Simulation summary

compound & case & theory & remark & lowest segregation energy relative to the same kind of site in bulk CoSi2 (negative if bound) [eV] \\
\hline
chlorine substituting for Co at the Σ9 (221)[1-10] symmetric tilt grain boundary in fluorite CoSi2 & 0.79 solute atoms/nm² & DFT (PBEsol) & not checked against measurements; the solute's site lies off the boundary plane & -0.07 \\